Computed values

Task: estimate the HSE06 result for V_O defect in the interface region of HfO2 on GaAs(110) (site 0.0 Å inside GaAs from interface 1, where the upper (110) face of GaAs meets HfO2, with 1 Ga and 1 Hf nearest neighbours) (remark: one site in one model; a metastable level; this method missed its lab check).
Answer: defect level above the GaAs VBM for a change of charge from -1 to -2 with atoms frozen in the initial-state geometry 1.59 eV, E(q = -2, geometry of q = -1) − E(q = -2, relaxed geometry) 0.36 eV, defect level above the GaAs VBM for a change of charge from -2 to -1 with atoms frozen in the initial-state geometry 0.86 eV, E(q = -1, geometry of q = -2) − E(q = -1, relaxed geometry) 0.37 eV and ΔQ between the relaxed geometries of charge states -1 and -2 3.7 amu^½ Å